| Formula | System | Functional | Remark | Result |
|---|---|---|---|---|
| a-La₂Si₂O₇ | reaction Si-O + HBr → Si-Br + H-O of one molecule with one Si-O bond, at the bond with the lowest transition state found | rev-vdW-DF2 on r2SCAN+rVV10 geometries | barely checked against measurements; a learned potential made the glass; probably about 0.2 eV too low, to judge by coupled cluster on molecules; the search is unsure in glasses with a metal; the molecule may have easier ways to react; counts from a state in which the molecule or bond has already parted; the molecule is no longer intact at the start | activation energy Ea from the lowest-energy pre-reaction state at the bond 0.35 eV |
| Ge(100)-(2×1):H, one H per surface dimer atom | reaction Ge-H* + SiH3(NiPr2) → Ge-NiPr2* + SiH4 (ligand's swap with surface hydrogen), 1.28 nm² cell | HSE06-D3(BJ)//r2SCAN+rVV10 | not checked against measurements | forward reaction barrier from the adsorbed state 1.70 eV; transition state energy with respect to the isolated reactants 1.09 eV; reverse barrier from the adsorbed products 1.03 eV; Ea,overall incl. desorption (largest energy increase from any state to a later one) 1.70 eV |
| otherwise hydrogen-covered, 2×1-reconstructed (001) surface of silicon | reaction SnH3* + H* → SnH2* + H2(g) (elimination from an adsorbed fragment; the group's H leaves with the other site's H) at the two atoms of one dimer (Si-SnH3 and Si-H), 2.36 nm² cell | RPBE//r2SCAN+rVV10 | not checked against measurements | activation energy 1.93 eV; overall ΔE‡ including the desorption step (greatest rise from any state to any that follows it) 1.93 eV |
| amorphous HfSiO4 | reaction Hf-O + HBr → Hf-Br + H-O of one molecule with one Hf-O bond, at one 2.11 Å bond picked as typical, with the attacked Hf bonded to 6 O, and the leaving O to 1 Si and 2 Hf at angles of 92° and 135° to the bond | r2SCAN+rVV10 | barely checked against measurements; a learned potential made the glass; probably about 0.2 eV too low, to judge by coupled cluster on molecules; the search is unsure in glasses with a metal; next to no barrier is left with zero-point energy; the attacked bond doesn't fully break | activation energy Ea from the lowest-energy pre-reaction state at the bond 0.04 eV |
| amorphous SiO₂ surface with 4.1 fluorine atoms per square nanometer | etch step (*O)2SiF2 + HF(g) + HF(g) → (*O)SiF3 + *OH + HF(g) (HF breaking the Si-O back bond, with a second HF as the proton's relay; once the site has reacted with 1 HF), at the Si that starts bonded to F at 1.56, F at 1.57, O at 1.60 and O at 1.60 Å, whose 1.60 Å bond breaks, 1.45 nm² cell | HSE06-D3(BJ)//r2SCAN+rVV10 | r2SCAN+rVV10 missed its lab check on barriers; a higher saddle may lie on the way; one patch of a glass that a learned potential made; one site of one small amorphous model; the surface is metastable, as it has a lower form | ΔE‡ relative to the adsorbed reactants 0.95 eV; barrier height relative to the separated reactants 0.21 eV; reverse barrier from the adsorbed products 1.17 eV |
| hydroxylated (010) surface of β-Ga₂O₃ with terminal and bridging OH densities of 5.8 and 5.8 nm⁻², respectively | reaction O-GaEt2* + O3 → O-GaEt(CH2CH2-OOOH)* (oxidant's insertion; following O-H* + GaEt3 → O-GaEt2* + C2H6; the grafted Ga is bonded to one O and one OH of the surface), 1.37 nm² cell | r2SCAN+rVV10 | not checked against measurements; a higher saddle may lie on the way; a lower path may exist; an electron probably moves on adsorption; one determinant describes ozone poorly; the surface has already gained unpaired spins | forward reaction barrier from the adsorbed state 1.36 eV |
| hydroxylated α-Al₂O₃(0001) surface with 15.3 nm⁻² of bridging OH | reaction O-H* + (O)2Si(OEt)2* → (O)3Si(OEt)* + EtOH (later ligand exchange; following O-H* + Si(OEt)4 → O-Si(OEt)3* + EtOH and then O-H* + O-Si(OEt)3* → (O)2Si(OEt)2* + EtOH; the grafted Si is bonded to two O of the surface), 1.37 nm² cell | r2SCAN+rVV10 | this method missed its lab check on barriers | activation energy 1.22 eV; reverse barrier from the adsorbed products 0.61 eV |
| Co(0001) bearing 1.2 terrace F per nm² | etch step *Co + *F → CoF(g) (the Co is an adatom, and takes F from the terrace), 0.84 nm² cell | RPBE//r2SCAN+rVV10 | not checked against measurements | activation energy 0.29 eV; reverse barrier from the adsorbed products 0.44 eV |
| hydroxylated monoclinic HfO2(001), with 7.6 bridging OH per nm² | reaction O-H* + AlCl3 → O-AlCl2* + HCl (first ligand exchange), 1.06 nm² cell | ωB97M-V//r2SCAN+rVV10 | r2SCAN+rVV10 missed its lab check on barriers | forward reaction barrier from the adsorbed state 1.09 eV; transition state energy with respect to the isolated reactants -1.93 eV; reverse activation energy from an intermediate 0.82 eV |
| β-Si₃N₄(0001) surface with 6.0 F atoms and 6.0 NH groups per nm² | etch step (*N)SiF3 + COF2(g) → *N(COF) + SiF4(g) (COF2 breaking the last Si-N back bond; once the site has reacted with 2 HF), 1.50 nm² cell | HSE06-D3(BJ)//r2SCAN+rVV10 with a ωB97M-V cluster correction | r2SCAN+rVV10 missed its lab check on barriers | ΔE‡ relative to the adsorbed reactants 2.82 eV; barrier height relative to the separated reactants 2.49 eV; reverse barrier from the adsorbed products 3.57 eV; effective activation energy Ea,eff (largest rise from any state to any subsequent state, desorption included) 2.82 eV |
| fluorinated bixbyite In2O3(111), with 3.4 F per nm² | ligand transfer F* + GaCl3 → Cl* + GaFCl2, which hands Cl to a top In atom (originally bonded to 3 O and 3 F), 1.78 nm² cell | r2SCAN+rVV10 | this method missed its lab check on barriers; a higher saddle may lie on the way; the reagent may bind far more strongly at the surface's O | intrinsic barrier from the adsorbed state 1.29 eV |
| otherwise hydrogen-covered, 2×1-reconstructed (001) surface of silicon | reaction Ga(CH3)2* + H* → GaCH3* + CH4(g) (elimination from an adsorbed fragment; the group's CH3 leaves with the other site's H) at the two atoms of one dimer (Ge-Ga(CH3)2 and Ge-H), 2.36 nm² cell | r2SCAN+rVV10 | not checked against measurements | activation energy 1.68 eV; reverse barrier from the adsorbed products 1.27 eV |
| clean InN (101̄0) | reaction NH2N(CH3)2(g) → NH2* + N(CH3)2* (dissociative adsorption; NH2 goes to the In atom and N(CH3)2 to the N atom) at two bonded surface atoms (bare In and bare N), 1.61 nm² cell | rev-vdW-DF2//r2SCAN+rVV10 | r2SCAN+rVV10 missed its lab check on barriers; a carrier lies partly on the slab's underside; a higher saddle may lie on the way | forward reaction barrier from the adsorbed state 2.14 eV; transition state energy with respect to the isolated reactants 0.31 eV; reverse activation energy 2.37 eV |
| clean GaN(0001)-(2×2) with Ga adatoms | reaction NH2N(CH3)2(g) → NH2* + N(CH3)2* (dissociative adsorption; NH2 goes to the Ga rest atom and N(CH3)2 to the Ga adatom) at an adatom and the nearest rest atom (bare Ga and bare Ga), 1.05 nm² cell | r2SCAN+rVV10 | this method missed its lab check on barriers | forward reaction barrier from the adsorbed state 0.85 eV; transition state energy with respect to the isolated reactants -0.78 eV; reverse activation energy 2.80 eV |
| hydroxylated hexagonal La2O3(0001), with 10.0 OH per nm² | reaction O-H* + O-Zr(C5H5)(NMe2)2* → (O)2Zr(C5H5)(NMe2)* + HNMe2 (later ligand exchange; following O-H* + ZrCp(NMe2)3 → O-Zr(C5H5)(NMe2)2* + HNMe2; the grafted Zr is bonded to one O and one OH of the surface), 1.20 nm² cell | rev-vdW-DF2//r2SCAN+rVV10 | r2SCAN+rVV10 missed its lab check on barriers; may be largely strain; other bonds change too | E_act, measured from the start of the reaction coordinate 0.18 eV; reverse barrier from the adsorbed products 0.40 eV |
| amorphous InGaZnO₄ surface with an OH density of 6.9 nm⁻² | reaction O-WCl4* + H2O → O-WCl3(OH)* + HCl (co-reactant's ligand exchange; following O-H* + WCl5 → O-WCl4* + HCl; the grafted W is bonded to one O and one OH of the surface), 1.16 nm² cell | r2SCAN+rVV10 | this method missed its lab check on barriers; a higher saddle may lie on the way; a lower path may exist; one patch of a glass that a learned potential made; the barrier may be largely the molecule's release from another site; the reference surface relaxed to a lower form; the starting fragment isn't quite the equation's | forward reaction barrier from the adsorbed state 1.33 eV; transition state energy with respect to the isolated reactants 0.24 eV; reverse activation energy from an intermediate 0.26 eV |
| bare AlAs(110) | reaction As(CH3)3(g) → As(CH3)2* + CH3* (dissociative adsorption; As(CH3)2 goes to the As atom and CH3 to the Al atom) at two bonded surface atoms (bare Al and bare As), 1.36 nm² cell | rev-vdW-DF2//r2SCAN+rVV10 | r2SCAN+rVV10 missed its lab check on barriers | barrier height ΔE‡ referenced to the adsorbed reactant state 1.85 eV; ETS relative to the separated reactants 0.66 eV; reverse activation energy 1.70 eV |
| LaF3(0001) | ligand transfer F* + CCl4 → Cl* + CFCl3, which hands Cl to a top La atom (originally bonded to 9 F), 1.33 nm² cell | RPBE//r2SCAN+rVV10 | r2SCAN+rVV10 missed its lab check on barriers; a lower path may exist; other bonds change too | intrinsic barrier from the adsorbed state 1.66 eV; TS energy relative to separated reactants 1.95 eV; reverse barrier from the adsorbed products 1.85 eV; Ea,overall (largest rise from any state to a later one, incl. desorption) 1.95 eV |
| (100) LiF | ligand transfer F* + B(NMe2)3 → NMe2* + BF(NMe2)2, which hands NMe2 to a top Li atom (originally bonded to 5 F), 1.18 nm² cell | r2SCAN+rVV10 | this method missed its lab check on barriers; a lower path may exist; a surface atom is also pulled from its site; the saddle may be that of another motion | intrinsic barrier from the adsorbed state 2.92 eV; TS energy relative to separated reactants 2.37 eV; reverse barrier from the adsorbed products 0.08 eV |
| bare Al(111) | reaction OMe* → H2C=O* + H* (ligand's decomposition on a metal; following MeOH → OMe* + H), 1.10 nm² cell | RPBE//r2SCAN+rVV10 | - | activation energy 1.92 eV; reverse activation energy 0.96 eV |
| a-SnO₂ | reaction Sn-O + H2O → Sn-OH + H-O of one molecule with one Sn-O bond, at one 2.04 Å bond picked as typical, with the attacked Sn bonded to 7 O, and the leaving O to 3 Sn at angles of 109° and 133° to the bond | r2SCAN on r2SCAN+rVV10 geometries | barely checked against measurements; a learned potential made the glass; other bonds change too; probably about 0.2 eV too low, to judge by coupled cluster on molecules; the search is unsure in glasses with a metal; includes the molecule's move from another atom, where it may react more easily | activation energy Ea from the lowest-energy pre-reaction state at the bond 1.69 eV |
| amorphous GaF₃ | ligand transfer F* + SiHCl(CH3)2 → Cl* + SiHF(CH3)2, which hands Cl to a top Ga atom (originally bonded to 5 F), 1.39 nm² cell | r2SCAN+rVV10 | this method missed its lab check on barriers; one site of one small amorphous model | intrinsic barrier from the adsorbed state 0.27 eV; TS energy relative to separated reactants -0.38 eV; reverse barrier from the adsorbed products 0.93 eV |
| bare Cu(100) | reaction ZnEt2 → ZnEt* + Et* (dissociative adsorption), 1.01 nm² cell | r2SCAN+rVV10 | this method missed its lab check on barriers; a higher saddle may lie on the way; no saddle was found | E_act, measured from the start of the reaction coordinate 0.00 eV |